tetragonal ScHfTi2Sb2 [I4mm, #107] / SevenNet-l3i5 (machine-learned potential) (remark: without LO-TO splitting) / top optical phonon: 225 cm⁻¹
hexagonal MgPdGa [P-62m, #189] / PET-OMAD-S (machine-learned potential) (remark: without LO-TO splitting) / top optical phonon: 266 cm⁻¹
cubic Y2RuCo [Fm-3m, #225] / SevenNet-l3i5 (machine-learned potential) (remark: without LO-TO splitting) / top optical phonon: 177 cm⁻¹
monoclinic Bi3SbS2Te4 [Pm, #6] / rVV10 (remark: without LO-TO splitting) / top optical phonon: 216 cm⁻¹
ScBi2AlO6 [P21/c] / MACE-MPA-0 (machine-learned potential) (remark: without LO-TO splitting) / top optical phonon: 613 cm⁻¹
Mg3Au2Zn2 [Cmmm] / DFT-PBEsol (remark: without LO-TO splitting) / top optical phonon: 296 cm⁻¹
hexagonal TiCuAl [P-6m2, #187] / EAM (force field) (remark: doubtful: it relaxed to a cell whose proportions differ from the given one's by over 8%; without LO-TO splitting) / top optical phonon: 281 cm⁻¹
Ti2Pt2InBi [I-42d] / MACE-MPA-0+D3(BJ) (machine-learned potential) (remark: without LO-TO splitting) / top optical phonon: 224 cm⁻¹
hexagonal SnZnSe2 [P63mc, #186] / SevenNet-l3i5+D3(BJ) (machine-learned potential) (remark: without LO-TO splitting) / top optical phonon: 240 cm⁻¹
orthorhombic Nb6Mo5Rh [Immm, #71] / DFT-PBEsol (remark: without LO-TO splitting) / top optical phonon: 255 cm⁻¹
orthorhombic Sc6Cu5Zn [Cmmm, #65] / DFT-PBEsol (remark: without LO-TO splitting) / top optical phonon: 243 cm⁻¹
rhombohedral MgLuAlO4 [R3m, #160] / SevenNet-l3i5 (machine-learned potential) (remark: without LO-TO splitting) / top optical phonon: 714 cm⁻¹